DFT results

| compound | case | method | length of the forming H–Cl bond [Å] | Mayer's bond order for the nascent hydrogen-chlorine bond |
|---|---|---|---|---|
| TS of the silylation TiCl₄(g) + SiHCl₃(g) → Ti(SiCl₃)Cl₃(g) + HCl(g) | singlet path | ωB97X-D3(BJ) | 1.44 | 0.54 |
| the transition state of the gas-phase protolysis WOCl4 + HI → WOCl3I + HCl | singlet path | ωB97X-D3(BJ) | 1.50 | 0.51 |